We ran PBEsol on CdAgPO4 [Cmcm] (biaxial ε∥ = -1.5%, (001) plane) and found that its direction-averaged hole mass mh (harmonic mean) is 1.447 m_e, its strain-induced change in total energy is 3.039 meV atom⁻¹ and its average in-plane stress (tensile positive) is -2.393 GPa.
When fluorite TiO2 [Fm-3m] is calculated with PBE, the direction-averaged hole mass mh (harmonic mean) is 0.575 m_e. Experimentally, TiO2 (anatase, I41/amd) has a hole mass of 0.8 m_e (298 K).